Calculations on intermetallic TiCoPtAl (F-43m) (uniaxial strain ∥ [001]: +2.4%) with PBEsol yield a net moment of 0.3 μB per atom. Calculations on HfS3 (P21/m) (-1.5% uniaxial strain along [100]) with LDA yield a volume of 19 Å³ per atom. Calculations on cerium iron silicide (CeFeSi2) (Cmcm) with r2SCAN yield a theoretical band gap of 0.0 eV. With r2SCAN, we obtain for cadmium zinc sulfide (Cd4ZnS5) (R3m) a volume of 24 Å³ per atom.